Task: estimate the ωB97M-V/SMD//B3LYP-D4 result for the first transition state in the aqueous cleavage of the Si-H bond of Si(OSiH3)(SiH3)2-H (a cluster model of silicon's native oxide) by OH⁻ (3 further explicit waters, etchant at 1 mol/L, associative path; at this point: Si-O forms and H transfer).
Answer: Si-H Wiberg bond order (bond to the leaving group) 0.92, intrinsic atomic orbital charge on the central Si 0.68 e, intrinsic atomic orbital charge on the leaving H -0.14 e and Si-O Wiberg bond order (forming bond) 0.13

Q: What does RPBE//rev-vdW-DF2 give for the dissociation of adsorbed SiCl3N(CH3)2 into adsorbed N(CH3)2 and SiCl3 on the Si-terminated (112) surface of tetragonal MoSi2 (remark: not checked against measurements)?
A: The reaction energy (each species adsorbed separately) is -1.28 eV.

Q: What does ωB97X-D3(BJ) give for gaseous ZrHF3⁺ (doublet, cation of: trifluorohydridozirconium)?
A: The Hirshfeld charge on the Zr atom is 1.33 e, the Hirshfeld charge on the H atom is 0.21 e, the Hirshfeld charge on each F atom is -0.18 e, the Hirshfeld spin population on the Zr atom is 0.23, the Hirshfeld spin population on the H atom is 0.77 and the Hirshfeld spin population on each F atom is 0.00.

Q: What does PBE0-D3(BJ) give for the gas-phase reaction Li(NEt2) → LiH + EtN=CHMe (remark: not checked against measurements)?
A: The reaction enthalpy at 298 K is 149.7 kJ/mol and the reaction entropy at 298 K and 1 bar is 147 J/(mol K).

Task: estimate the DLPNO-CCSD(T)/CBS//B3LYP-D4 plus ωB97M-V/SMD solvation result for the aqueous cleavage of the Si-Ge bond of SiH(OH)2-GeH3 (a cluster model of SiGe) by HF (3 further explicit waters, etchant at 1 mol/L, associative path) (remark: this method missed its lab check; the change with temperature is unreliable; ωB97M-V's barriers for Ge and SiGe are far above those from measured etch rates).
Answer: log10 of the Eyring rate per bond in s⁻¹ (80 °C, 1 mol/L of etchant) 1.6

Task: estimate the optB88-vdW//rev-vdW-DF2 result for atomic Si adsorbed on Si-terminated TaSi2(10-12) (remark: the same calculation in rev-vdW-DF2 missed its lab check).
Answer: formation energy (against SiH4(g) and H2(g)) -0.26 eV

Q: What does rev-vdW-DF2//r²SCAN+rVV10 give for the removal of one surface atom as H2O(g) on hydroxyl-terminated alpha-Al2O3 (0001) (15.3 bridging OH per nm²) at a HCl coverage of 2.9 per nm² (A = 1.37 nm² per surface cell) (remark: not checked against measurements; an upper bound)?
A: The removal energy (at the easiest site found, with any ligands taken from the surface) is 1.28 eV.

Task: estimate the harmonic transition-state theory on rev-vdW-DF2 result for the elementary step MoO2F* → MoO2* + F* on C-covered Mo(110) with 7.1 preadsorbed C atoms per nm² (lateral cell area: 1.12 nm²) (remark: this method missed its lab check on clean surfaces' barriers; the surface itself rearranges; the layer has a lower arrangement that the search missed; the barrier may be too high, as the path starts above the reactants' lowest state; the search may have missed a lower arrangement of the layer; may include a further rebuilding of the surface; DFT didn't follow the whole path).
Answer: log10 of the forward rate constant in s⁻¹ (200 °C) 6.1, log10 of the forward rate constant in s⁻¹ (300 °C) 7.2 and log10 of the forward rate constant in s⁻¹ (400 °C) 7.9

Task: estimate the r²SCAN with semicore states result for a Zn atom (bonded to 4 O at 1.92 to 2.12 Å) (the higher in coupling of 2 such) in amorphous In-Zn oxide (In:Zn = 1:5) (defect-free, quenched sample 1) (remark: such values missed their lab check; a learned potential made the glass).
Answer: quadrupole coupling C_Q of ⁶⁷Zn 23.7 MHz

Q: What does r²SCAN give for an O atom (bonded to 3 In and 1 Zn; 3.28 Å from the defect) at interstitial H (charge +1; as a hydroxyl; nearest metals Zn at 2.5 Å, In at 2.6 Å, In at 2.6 Å, In at 2.7 Å and Ga at 2.9 Å) in low-density a-InGaZnO4 (ρ = 5.53 g/cm³) (remark: not checked against measurements; a learned potential made the glass; without the cell's charged background, about 0.2 eV higher per unit of positive charge; with the core hole its sign may differ)?
A: The initial-state O 1s binding-energy shift (relative to its element's mean in the defect-free film) is 0.25 eV and the initial-state O 1s binding-energy shift (relative to the same atom without the defect) is 0.07 eV.

Task: estimate the RPBE result for Co_6/TiC(100) (clean surface) (putative global minimum, unreacted with the surface) (remark: the same calculation in r2SCAN+rVV10 missed its lab check).
Answer: binding energy per atom against isolated adatoms (positive if bound) 0.86 eV, energy per atom relative to the bulk metal 0.92 eV, binding energy per atom against free atoms (positive if bound) 3.43 eV and energy to split into adsorbed clusters of 3 and 3 atoms 1.56 eV

Q: What does DD-PBE0 on HSE06 geometries give for a P-for-O substitution (P_{O}) in alpha-quartz silicon(IV) oxide [P3_221] (charge 0, spin 1/2, about C1 symmetry, nucleus: Si with 3 O at 1.61 to 1.62 Å and 1 P at 2.17 Å, 2.17 Å from the atom with the most spin, mean of 2 alike)?
A: The net spin on the atom (in its Voronoi cell) is 0.020 electrons.